First-principles data

scalar-relativistic r2SCAN predicts that an isolated pair of neutral He and Rb atoms (lowest electronic state found, the interaction energy over the bare nuclei's repulsion) (remark: not checked against measurements) has a screening function at an interatomic distance of 0.7 Å of 0.0505, a screening function at an interatomic distance of 0.8 Å of 0.0385, a screening function at an interatomic distance of 0.9 Å of 0.0303, a screening function at an interatomic distance of 1 Å of 0.0241, a screening function at an interatomic distance of 1.1 Å of 0.0192 and a screening function at an interatomic distance of 1.2 Å of 0.0151. scalar-relativistic r2SCAN predicts that a two-atom system of uncharged Cr and As in free space (interaction energy as a fraction of the bare internuclear repulsion, lowest state identified) (remark: not checked against measurements) has a screening function at an interatomic distance of 1.2 Å of 0.00442, a screening function at an interatomic distance of 1.3 Å of 0.00303, a screening function at an interatomic distance of 1.4 Å of 0.00203, a screening function at an interatomic distance of 1.5 Å of 0.00127, a screening function at an interatomic distance of 1.6 Å of 0.000725 and a screening function at an interatomic distance of 1.8 Å of 6.53e-05. scalar-relativistic r2SCAN predicts that a two-atom system of uncharged Tc and Ir in free space (interaction energy as a fraction of the bare internuclear repulsion, lowest state identified) (remark: not checked against measurements) has a screening function at an interatomic distance of 0.8 Å of 0.0113, a screening function at an interatomic distance of 0.9 Å of 0.00748 and a screening function at an interatomic distance of 1 Å of 0.00496. scalar-relativistic r2SCAN predicts that a two-atom system of uncharged Br and Mo in free space (interaction energy as a fraction of the bare internuclear repulsion, lowest state identified) (remark: not checked against measurements) has a screening function at an interatomic distance of 0.3 Å of 0.131, a screening function at an interatomic distance of 0.35 Å of 0.102, a screening function at an interatomic distance of 0.4 Å of 0.0810, a screening function at an interatomic distance of 0.45 Å of 0.0664, a screening function at an interatomic distance of 0.5 Å of 0.0530 and a screening function at an interatomic distance of 0.6 Å of 0.0341. scalar-relativistic r2SCAN predicts that a two-atom system of uncharged Ar and Pt in free space (interaction energy as a fraction of the bare internuclear repulsion, lowest state identified) (remark: not checked against measurements) has a screening function at an interatomic distance of 0.3 Å of 0.120, a screening function at an interatomic distance of 0.35 Å of 0.0944, a screening function at an interatomic distance of 0.4 Å of 0.0746, a screening function at an interatomic distance of 0.45 Å of 0.0593, a screening function at an interatomic distance of 0.5 Å of 0.0476 and a screening function at an interatomic distance of 0.6 Å of 0.0320. scalar-relativistic r2SCAN predicts that an isolated pair of neutral F and Ne atoms (lowest electronic state found, the interaction energy over the bare nuclei's repulsion) (remark: not checked against measurements) has a screening function at an interatomic distance of 0.3 Å of 0.222, a screening function at an interatomic distance of 0.35 Å of 0.179, a screening function at an interatomic distance of 0.4 Å of 0.144, a screening function at an interatomic distance of 0.45 Å of 0.115, a screening function at an interatomic distance of 0.5 Å of 0.0925 and a screening function at an interatomic distance of 0.6 Å of 0.0600. scalar-relativistic r2SCAN gives a two-atom system of uncharged Ne and W in free space (interaction energy as a fraction of the bare internuclear repulsion, lowest state identified) (remark: not checked against measurements; lacks spin-orbit coupling, which matters here) a screening function at an interatomic distance of 0.8 Å of 0.0147, a screening function at an interatomic distance of 0.9 Å of 0.0103, a screening function at an interatomic distance of 1 Å of 0.00730, a screening function at an interatomic distance of 1.1 Å of 0.00524, a screening function at an interatomic distance of 1.2 Å of 0.00379 and a screening function at an interatomic distance of 1.3 Å of 0.00266. scalar-relativistic r2SCAN predicts that an isolated pair of neutral Be and Zr atoms (lowest electronic state found, the interaction energy over the bare nuclei's repulsion) (remark: not checked against measurements) has a screening function at an interatomic distance of 0.1 Å of 0.476, a screening function at an interatomic distance of 0.125 Å of 0.410, a screening function at an interatomic distance of 0.15 Å of 0.356, a screening function at an interatomic distance of 0.2 Å of 0.276, a screening function at an interatomic distance of 0.25 Å of 0.223 and a screening function at an interatomic distance of 0.3 Å of 0.184. scalar-relativistic r2SCAN predicts that a two-atom system of uncharged Ne and Sb in free space (interaction energy as a fraction of the bare internuclear repulsion, lowest state identified) (remark: not checked against measurements) has a screening function at an interatomic distance of 1.8 Å of 0.000976, a screening function at an interatomic distance of 2 Å of 0.000667, a screening function at an interatomic distance of 2.2 Å of 0.000408, a screening function at an interatomic distance of 2.4 Å of 0.000243, a screening function at an interatomic distance of 2.6 Å of 0.000141 and a screening function at an interatomic distance of 2.8 Å of 7.88e-05. scalar-relativistic r2SCAN gives a two-atom system of uncharged Cl and V in free space (interaction energy as a fraction of the bare internuclear repulsion, lowest state identified) (remark: not checked against measurements) a screening function at an interatomic distance of 0.2 Å of 0.269, a screening function at an interatomic distance of 0.25 Å of 0.216, a screening function at an interatomic distance of 0.3 Å of 0.170, a screening function at an interatomic distance of 0.35 Å of 0.135, a screening function at an interatomic distance of 0.4 Å of 0.109 and a screening function at an interatomic distance of 0.45 Å of 0.0894. scalar-relativistic r2SCAN predicts that an isolated pair of neutral Sc and As atoms (lowest electronic state found, the interaction energy over the bare nuclei's repulsion) (remark: not checked against measurements) has a screening function at an interatomic distance of 0.25 Å of 0.190, a screening function at an interatomic distance of 0.3 Å of 0.148, a screening function at an interatomic distance of 0.35 Å of 0.119, a screening function at an interatomic distance of 0.4 Å of 0.0974, a screening function at an interatomic distance of 0.45 Å of 0.0777 and a screening function at an interatomic distance of 0.5 Å of 0.0616. scalar-relativistic r2SCAN gives a two-atom system of uncharged Te and Pt in free space (interaction energy as a fraction of the bare internuclear repulsion, lowest state identified) (remark: not checked against measurements) a screening function at an interatomic distance of 0.9 Å of 0.00794, a screening function at an interatomic distance of 1 Å of 0.00558 and a screening function at an interatomic distance of 1.1 Å of 0.00393. scalar-relativistic r2SCAN predicts that a two-atom system of uncharged Li and Fe in free space (interaction energy as a fraction of the bare internuclear repulsion, lowest state identified) (remark: not checked against measurements) has a screening function at an interatomic distance of 0.7 Å of 0.0386, a screening function at an interatomic distance of 0.8 Å of 0.0261, a screening function at an interatomic distance of 0.9 Å of 0.0175, a screening function at an interatomic distance of 1 Å of 0.0121, a screening function at an interatomic distance of 1.1 Å of 0.00841 and a screening function at an interatomic distance of 1.2 Å of 0.00587. scalar-relativistic r2SCAN predicts that an isolated pair of neutral Mn and Re atoms (lowest electronic state found, the interaction energy over the bare nuclei's repulsion) (remark: not checked against measurements) has a screening function at an interatomic distance of 0.3 Å of 0.115, a screening function at an interatomic distance of 0.35 Å of 0.0887, a screening function at an interatomic distance of 0.4 Å of 0.0687, a screening function at an interatomic distance of 0.45 Å of 0.0538, a screening function at an interatomic distance of 0.5 Å of 0.0428 and a screening function at an interatomic distance of 0.6 Å of 0.0278. scalar-relativistic r2SCAN gives a two-atom system of uncharged Sn and Pb in free space (interaction energy as a fraction of the bare internuclear repulsion, lowest state identified) (remark: not checked against measurements) a screening function at an interatomic distance of 0.9 Å of 0.00855, a screening function at an interatomic distance of 1 Å of 0.00604 and a screening function at an interatomic distance of 1.1 Å of 0.00424. scalar-relativistic r2SCAN predicts that a two-atom system of uncharged Ir and Au in free space (interaction energy as a fraction of the bare internuclear repulsion, lowest state identified) (remark: not checked against measurements) has a screening function at an interatomic distance of 1 Å of 0.00379 and a screening function at an interatomic distance of 1.1 Å of 0.00259. scalar-relativistic r2SCAN predicts that a two-atom system of uncharged S and Cr in free space (interaction energy as a fraction of the bare internuclear repulsion, lowest state identified) (remark: not checked against measurements) has a screening function at an interatomic distance of 0.2 Å of 0.268, a screening function at an interatomic distance of 0.25 Å of 0.215, a screening function at an interatomic distance of 0.3 Å of 0.169, a screening function at an interatomic distance of 0.35 Å of 0.134, a screening function at an interatomic distance of 0.4 Å of 0.108 and a screening function at an interatomic distance of 0.45 Å of 0.0882. scalar-relativistic r2SCAN predicts that a two-atom system of uncharged Ti and Au in free space (interaction energy as a fraction of the bare internuclear repulsion, lowest state identified) (remark: not checked against measurements) has a screening function at an interatomic distance of 0.7 Å of 0.0201, a screening function at an interatomic distance of 0.8 Å of 0.0133 and a screening function at an interatomic distance of 0.9 Å of 0.00903. scalar-relativistic r2SCAN gives a two-atom system of uncharged F and La in free space (interaction energy as a fraction of the bare internuclear repulsion, lowest state identified) (remark: not checked against measurements; r2SCAN's free La atom has a configuration that isn't the lowest in CCSD(T)) a screening function at an interatomic distance of 1.4 Å of 0.000666, a screening function at an interatomic distance of 1.5 Å of -0.000137 and a screening function at an interatomic distance of 1.6 Å of -0.000734. scalar-relativistic r2SCAN predicts that an isolated pair of neutral Ba and La atoms (lowest electronic state found, the interaction energy over the bare nuclei's repulsion) (remark: not checked against measurements) has a screening function at an interatomic distance of 0.35 Å of 0.0839, a screening function at an interatomic distance of 0.4 Å of 0.0660, a screening function at an interatomic distance of 0.45 Å of 0.0529, a screening function at an interatomic distance of 0.5 Å of 0.0417, a screening function at an interatomic distance of 0.6 Å of 0.0273 and a screening function at an interatomic distance of 0.7 Å of 0.0193. scalar-relativistic r2SCAN predicts that a two-atom system of uncharged Be and Lu in free space (interaction energy as a fraction of the bare internuclear repulsion, lowest state identified) (remark: not checked against measurements) has a screening function at an interatomic distance of 1.6 Å of 0.00162, a screening function at an interatomic distance of 1.8 Å of 0.000809, a screening function at an interatomic distance of 2 Å of 0.000175, a screening function at an interatomic distance of 2.2 Å of -0.000185 and a screening function at an interatomic distance of 2.4 Å of -0.000370. scalar-relativistic r2SCAN predicts that a two-atom system of uncharged O and La in free space (interaction energy as a fraction of the bare internuclear repulsion, lowest state identified) (remark: not checked against measurements; r2SCAN's free La atom has a configuration that isn't the lowest in CCSD(T)) has a screening function at an interatomic distance of 0.8 Å of 0.0221, a screening function at an interatomic distance of 0.9 Å of 0.0144, a screening function at an interatomic distance of 1 Å of 0.00881, a screening function at an interatomic distance of 1.1 Å of 0.00498, a screening function at an interatomic distance of 1.2 Å of 0.00240 and a screening function at an interatomic distance of 1.3 Å of 0.000688. scalar-relativistic r2SCAN gives a two-atom system of uncharged B and Pt in free space (interaction energy as a fraction of the bare internuclear repulsion, lowest state identified) (remark: not checked against measurements; lacks spin-orbit coupling, which matters here) a screening function at an interatomic distance of 1.4 Å of -0.000533 and a screening function at an interatomic distance of 1.5 Å of -0.00116. scalar-relativistic r2SCAN gives a two-atom system of uncharged Cr and Kr in free space (interaction energy as a fraction of the bare internuclear repulsion, lowest state identified) (remark: not checked against measurements) a screening function at an interatomic distance of 0.25 Å of 0.182, a screening function at an interatomic distance of 0.3 Å of 0.144, a screening function at an interatomic distance of 0.35 Å of 0.115, a screening function at an interatomic distance of 0.4 Å of 0.0897, a screening function at an interatomic distance of 0.45 Å of 0.0711 and a screening function at an interatomic distance of 0.5 Å of 0.0576.